crystal & system & functional & remark & net Ni growth per cycle (300 °C) [atoms/nm²] & net Si growth per cycle (300 °C) [atoms/nm²] & net Ni growth per cycle (400 °C) [atoms/nm²] & net Si growth per cycle (400 °C) [atoms/nm²] \\
\hline
thermal atomic layer deposition of NiSi$_2$ from NiCl$_2$ followed by Si$_3$H$_8$ on the Si-terminated NiSi$_2$(111) surface & doses: 10 Pa for 2 s then 100 Pa for 10 s, with 5 s purges & a mean-field microkinetic model on r2SCAN+rVV10//rev-vdW-DF2 (worse than guessing on published processes) & this model missed its lab check; growth from the precursor alone may be false; some by-products' volatility is assumed; saturation is unsure, as dense layers rebuild the surface; self-limited growth; the amount may depend on the film's assumed reach & 20 & 41 & 28 & 56 \\